DFT results

In<sub>2</sub>AlN<sub>2</sub>As in P3m1, Si atom occupying an As lattice site, 1 in 4
functional: MGGAC
density of states within about 0.4 eV of the Fermi level: 0.109 states/eV per atom

RuCoNiAl in I-4m2, neutral B interstitial defect, 32-atom cell
functional: N12
density of states within about 0.4 eV of the Fermi level: 1.154 states/eV per atom
spin polarisation near the Fermi level: -28.93 %
net spin moment of the cell: 17.6 μB
largest spin moment on one atom: 1.293 μB

Nb3Te in Pm-3n, Li substituting for Nb, 1 in 24
functional: HSEsol
density of states within about 0.4 eV of the Fermi level: 0.417 states/eV per atom

ScSbSeTe<sub>2</sub> in C2/m, neutral Se vacancy (next to 6 Sc), 30-atom cell
functional: r2SCAN+D3(BJ)
density of states within about 0.4 eV of the Fermi level: 0.249 states/eV per atom

Ba<sub>3</sub>Ir<sub>4</sub>Ge<sub>16</sub> in Fmmm, neutral Ge vacancy (site 4 of 4), 46-atom cell
functional: optPBE-vdW
density of states within about 0.4 eV of the Fermi level: 0.435 states/eV per atom

Ir<sub>7</sub>NiGe<sub>4</sub> in C2/m
functional: N12
density of states within about 0.4 eV of the Fermi level: 0.618 states/eV per atom

FeIn<sub>2</sub>O<sub>4</sub> in I4<sub>1</sub>/amd, neutral antisite Fe on the In sublattice, 28-atom cell
functional: AM05
density of states within about 0.4 eV of the Fermi level: 0.553 states/eV per atom
spin polarisation near the Fermi level: -96.77 %
net spin moment of the cell: 21.18 μB
largest spin moment on one atom: 3.736 μB

Pt<sub>5</sub>Cu<sub>7</sub> in P3m1, Li atom occupying a Cu lattice site (site 6 of 7), 4.76% Li
functional: OFR2
density of states within about 0.4 eV of the Fermi level: 0.519 states/eV per atom

Pt2Al3 in P-3m1, Na substituting for Pt, 1 in 18
functional: DFT-PBEsol
density of states within about 0.4 eV of the Fermi level: 0.203 states/eV per atom

Ca<sub>2</sub>Cu<sub>4</sub>Ga<sub>3</sub>Si in P-4m2, Au atom occupying a Cu lattice site (site 1 of 3), 12.5% Au
functional: SOGGA
density of states within about 0.4 eV of the Fermi level: 0.407 states/eV per atom

SrMg<sub>2</sub>Rh<sub>2</sub> in I4/mmm, Li atom occupying a Mg lattice site, 1 in 10
functional: SOGGA
density of states within about 0.4 eV of the Fermi level: 0.721 states/eV per atom

Mn3SiGe in R-3m
functional: SCAN+rVV10
density of states within about 0.4 eV of the Fermi level: 0.568 states/eV per atom
spin polarisation near the Fermi level: -45.10 %
largest spin moment on one atom: 2.753 μB